Simulation summary

compound; symmetry; theory; result
MgRh3Te6; P-31c; r²SCAN; "calculated density 7.43 g/cc; energy above the convex hull of competing phases 33 meV/atom; cohesive energy 3.71 eV per atom; Fermi-level density of states 0.22 per eV per atom"
Zn ZIF with F at position 2 and N at 4 and 5; -; PBE-D4; "refractive index 1.237; DC dielectric constant 1.96; calculated density 0.937 g/cc"
MgPtBi; #216; r²SCAN; energy above the convex hull of competing phases 7 meV/atom
DyIrSi3(110) slab; #107; r²SCAN; surface energy γ 1.5 J m-2